Computed values

When Ag2MgSiTe4 [I-4] is calculated with r2SCAN, the atomic volume is 31.3 Å³ per atom. We ran r2SCAN on InZr2S4 [P2/m] and found that its atomic volume is 25.8 Å³ per atom. We ran r2SCAN on Mo2Co [I4/mcm] and found that its atomic volume is 13.9 Å³ per atom. When In24RhAs7Se24 [P1] (no spin) is calculated with r2SCAN+rVV10, the atomic volume is 28.3 Å³ per atom.